Relaxed structures from a DFT study of these cases:
- the reaction Ca* + CH3OH(g) → Ca(OCH3)* + H* (on O) at a top Ca atom (originally bonded to 5 O) on bare CaO(100)
- a top Ca atom (originally bonded to 5 O) carrying 1 OCH3 (the surface has 1 H on its O atoms) on bare CaO(100)

They can include metastable forms and reference structures, such as a clean host or a free molecule. Learned potentials proposed many of the starting structures, and made any amorphous part.

A slab (CCa48H4O49), relaxed in r2SCAN+rVV10 with the first 24 atoms held:
102
Lattice="12.1866 0 0 4.6871 11.2492 0 0 0 27.5" pbc="T T F"
O 0 0.001 6.023
Ca 9.844 0.47 6
O 7.499 0.938 6.024
Ca 5.157 1.407 6
O 2.812 1.876 6.024
Ca 12.656 2.345 6
O 10.311 2.813 6.023
Ca 7.969 3.282 6
O 5.623 3.75 6.023
Ca 3.282 4.218 6.001
O 13.123 4.688 6.023
Ca 10.781 5.157 6.001
O 8.436 5.625 6.024
Ca 6.093 6.094 6
O 3.749 6.563 6.024
Ca 13.593 7.032 6
O 11.249 7.5 6.023
Ca 8.906 7.969 6
O 6.562 8.437 6.024
Ca 4.219 8.906 6.001
O 14.061 9.375 6.024
Ca 11.718 9.844 6
O 9.374 10.313 6.023
Ca 7.031 10.781 6
O 3.283 4.218 8.345
O 10.78 5.156 8.336
O 13.597 7.034 8.347
O 11.718 9.846 8.345
Ca 12.184 0.003 8.367
O 9.842 0.474 8.353
Ca 7.499 0.935 8.363
O 5.154 1.406 8.351
Ca 2.808 1.874 8.365
O 12.652 2.344 8.352
Ca 10.314 2.813 8.364
O 7.967 3.281 8.357
Ca 5.622 3.751 8.364
Ca 13.123 4.689 8.359
Ca 8.438 5.628 8.365
O 6.097 6.092 8.353
Ca 3.756 6.564 8.365
Ca 11.25 7.499 8.359
O 8.904 7.966 8.352
Ca 6.563 8.434 8.367
O 4.22 8.908 8.351
Ca 14.065 9.38 8.365
Ca 9.371 10.309 8.364
O 7.029 10.78 8.351
Ca 7.977 3.287 10.731
Ca 3.271 4.222 10.737
O 13.138 4.688 10.75
Ca 10.777 5.154 10.745
Ca 13.597 7.034 10.743
O 11.255 7.513 10.749
Ca 11.716 9.834 10.736
O 12.184 0.004 10.775
Ca 9.845 0.492 10.776
O 7.494 0.935 10.773
Ca 5.149 1.402 10.754
O 2.805 1.874 10.77
Ca 12.642 2.352 10.762
O 10.3 2.819 10.787
O 5.619 3.746 10.773
O 8.438 5.612 10.787
Ca 6.115 6.087 10.776
O 3.757 6.564 10.769
Ca 8.907 7.953 10.763
O 6.565 8.434 10.775
Ca 4.22 8.908 10.751
O 14.065 9.381 10.769
O 9.37 10.307 10.77
Ca 7.027 10.778 10.754
O 7.829 3.191 13.045
O 10.849 5.203 13.001
O 9.833 0.482 13.114
Ca 7.473 0.843 13.103
O 5.138 1.395 13.093
Ca 2.795 1.863 13.119
O 12.657 2.35 13.109
Ca 5.526 3.762 13.103
O 3.269 4.222 13.08
Ca 13.136 4.713 13.103
O 6.101 6.08 13.115
Ca 3.752 6.576 13.116
O 13.615 7.046 13.084
Ca 11.277 7.502 13.102
O 8.911 7.968 13.108
Ca 6.557 8.433 13.124
O 4.222 8.909 13.091
Ca 14.075 9.372 13.116
O 11.716 9.832 13.08
Ca 9.357 10.3 13.119
O 7.023 10.775 13.093
Ca 16.867 11.247 13.124
Ca 10.395 2.862 13.262
Ca 8.514 5.681 13.261
H 8.174 3.414 13.988
O 9.059 3.996 15.014
C 8.744 3.782 16.353
H 8.822 2.72 16.645
H 7.717 4.101 16.607
H 9.416 4.338 17.026

A slab (CCa48H4O49), relaxed in r2SCAN+rVV10 with the first 24 atoms held:
102
Lattice="12.1866 0 0 4.6871 11.2492 0 0 0 27.5" pbc="T T F"
O 0 0.001 6.023
Ca 9.844 0.47 6
O 7.499 0.938 6.024
Ca 5.157 1.407 6
O 2.812 1.876 6.024
Ca 12.656 2.345 6
O 10.311 2.813 6.023
Ca 7.969 3.282 6
O 5.623 3.75 6.023
Ca 3.282 4.218 6.001
O 13.123 4.688 6.023
Ca 10.781 5.157 6.001
O 8.436 5.625 6.024
Ca 6.093 6.094 6
O 3.749 6.563 6.024
Ca 13.593 7.032 6
O 11.249 7.5 6.023
Ca 8.906 7.969 6
O 6.562 8.437 6.024
Ca 4.219 8.906 6.001
O 14.061 9.375 6.024
Ca 11.718 9.844 6
O 9.374 10.313 6.023
Ca 7.031 10.781 6
O 10.779 5.155 8.348
O 6.094 6.092 8.344
O 13.591 7.032 8.347
O 4.218 8.907 8.346
O 11.717 9.843 8.348
O 7.031 10.783 8.347
Ca 0.001 0.001 8.362
O 9.842 0.471 8.35
Ca 7.499 0.936 8.365
O 5.158 1.41 8.352
Ca 2.815 1.876 8.363
O 12.655 2.345 8.35
Ca 10.314 2.814 8.365
O 7.969 3.28 8.362
Ca 5.624 3.752 8.365
O 3.283 4.218 8.35
Ca 13.121 4.689 8.365
Ca 8.437 5.628 8.367
Ca 3.752 6.562 8.363
Ca 11.247 7.496 8.362
O 8.905 7.969 8.351
Ca 6.563 8.437 8.363
Ca 14.062 9.375 8.362
Ca 9.373 10.313 8.364
Ca 12.662 2.346 10.747
Ca 7.97 3.293 10.741
Ca 13.591 7.029 10.747
Ca 4.219 8.905 10.743
Ca 11.712 9.831 10.742
Ca 7.032 10.782 10.749
O 0.001 0.003 10.765
Ca 9.844 0.47 10.757
O 7.5 0.935 10.776
Ca 5.159 1.414 10.764
O 2.814 1.878 10.769
O 10.309 2.811 10.784
O 5.633 3.749 10.789
Ca 3.283 4.223 10.751
O 13.127 4.686 10.766
Ca 10.764 5.159 10.77
O 8.434 5.617 10.776
Ca 6.105 6.092 10.761
O 3.743 6.565 10.758
O 11.247 7.5 10.767
Ca 8.901 7.961 10.758
O 6.563 8.446 10.762
O 14.06 9.375 10.764
O 9.375 10.314 10.768
O 9.846 0.463 13.094
Ca 7.483 0.84 13.112
O 5.16 1.41 13.1
Ca 2.811 1.87 13.121
O 12.663 2.342 13.089
Ca 10.389 2.804 13.136
O 7.976 3.146 13.078
O 3.282 4.221 13.09
Ca 13.132 4.7 13.118
O 10.795 5.151 13.081
O 6.063 6.121 13.052
Ca 3.751 6.577 13.111
O 13.595 7.034 13.085
Ca 11.262 7.499 13.121
O 8.906 7.999 13.096
Ca 6.544 8.447 13.114
O 4.215 8.913 13.083
Ca 14.074 9.363 13.113
O 11.717 9.824 13.086
Ca 9.358 10.309 13.121
O 7.026 10.786 13.087
Ca 4.689 11.241 13.115
Ca 5.561 3.789 13.167
Ca 8.446 5.742 13.271
H 7.971 3.581 14.021
O 7.93 4.519 15.146
H 5.974 4.958 15.701
H 6.414 3.227 15.764
C 6.813 4.26 15.913
H 7.004 4.334 16.995

A slab (CCa48H4O49), relaxed in r2SCAN+rVV10 with the first 24 atoms held:
102
Lattice="12.1866 0 0 4.6871 11.2492 0 0 0 27.5" pbc="T T F"
O 0 0.001 6.023
Ca 9.844 0.47 6
O 7.499 0.938 6.024
Ca 5.157 1.407 6
O 2.812 1.876 6.024
Ca 12.656 2.345 6
O 10.311 2.813 6.023
Ca 7.969 3.282 6
O 5.623 3.75 6.023
Ca 3.282 4.218 6.001
O 13.123 4.688 6.023
Ca 10.781 5.157 6.001
O 8.436 5.625 6.024
Ca 6.093 6.094 6
O 3.749 6.563 6.024
Ca 13.593 7.032 6
O 11.249 7.5 6.023
Ca 8.906 7.969 6
O 6.562 8.437 6.024
Ca 4.219 8.906 6.001
O 14.061 9.375 6.024
Ca 11.718 9.844 6
O 9.374 10.313 6.023
Ca 7.031 10.781 6
O 9.845 0.467 8.346
O 12.657 2.344 8.347
O 7.967 3.283 8.345
O 13.592 7.032 8.348
O 8.903 7.969 8.349
O 11.717 9.843 8.347
O 7.031 10.781 8.35
Ca 0.001 0 8.363
Ca 7.5 0.94 8.363
O 5.156 1.41 8.35
Ca 2.814 1.878 8.363
Ca 10.311 2.814 8.363
Ca 5.626 3.749 8.366
O 3.283 4.22 8.352
Ca 13.124 4.687 8.365
O 10.78 5.157 8.35
Ca 8.44 5.625 8.367
O 6.093 6.094 8.361
Ca 3.747 6.562 8.365
Ca 11.244 7.5 8.362
Ca 6.564 8.44 8.365
O 4.221 8.904 8.35
Ca 14.062 9.375 8.362
Ca 9.375 10.31 8.364
Ca 9.842 0.471 10.744
Ca 5.16 1.408 10.75
Ca 12.657 2.345 10.749
Ca 6.104 6.091 10.741
Ca 13.579 7.032 10.742
Ca 11.715 9.844 10.747
Ca 7.035 10.786 10.748
O 0.002 0.001 10.765
O 7.499 0.932 10.759
O 2.815 1.876 10.769
O 10.319 2.81 10.763
Ca 7.971 3.294 10.762
O 5.626 3.76 10.79
Ca 3.287 4.218 10.764
O 13.124 4.688 10.768
Ca 10.772 5.156 10.758
O 8.428 5.626 10.776
O 3.747 6.563 10.776
O 11.249 7.499 10.767
Ca 8.901 7.954 10.769
O 6.558 8.436 10.785
Ca 4.219 8.907 10.757
O 14.061 9.374 10.764
O 9.375 10.317 10.766
Ca 12.179 0.007 13.115
O 9.848 0.464 13.083
Ca 7.513 0.934 13.112
O 5.157 1.409 13.09
Ca 2.806 1.875 13.121
O 12.658 2.338 13.087
Ca 10.314 2.793 13.115
O 7.98 3.246 13.054
O 3.284 4.221 13.098
Ca 13.114 4.675 13.121
O 10.81 5.146 13.096
O 5.971 6.151 13.079
Ca 3.653 6.585 13.112
O 13.575 7.039 13.085
Ca 11.254 7.513 13.121
O 8.907 7.985 13.078
Ca 6.584 8.511 13.139
O 4.214 8.911 13.095
Ca 14.055 9.391 13.113
O 11.721 9.846 13.086
Ca 9.389 10.315 13.118
O 7.032 10.787 13.09
Ca 5.633 3.679 13.164
Ca 8.55 5.592 13.269
H 6.377 5.991 14.022
O 7.234 5.618 15.148
H 6.874 3.647 15.708
H 5.461 4.739 15.802
C 6.569 4.694 15.928
H 6.738 4.837 17.007
